Simulation summary

[r2SCAN] La(SO4)Cl (P2_1/c): calculated band-gap energy = 4.86 eV
[HSE06] CsHgCdF6 (C2/m): calculated band-gap energy = 1.91 eV
[r2SCAN] Ba4Cu3Ge20 (Pm-3n): calculated band-gap energy = 0.00 eV
[HSE06] Ba2Te3O10 (C2/m): calculated band-gap energy = 1.38 eV